Calculated properties

HfNb2N3 (P-3m1), at 2.5 GPa; DFT (r2SCAN); cell volume per atom: 10.9 Å³/atom
NiRuGe2 (P4/mmm, tetragonal), (001)-plane biaxial strain: +1.5%; DFT-PBEsol; DOS near E_F (about ±0.2 eV): 0.606 states/eV per atom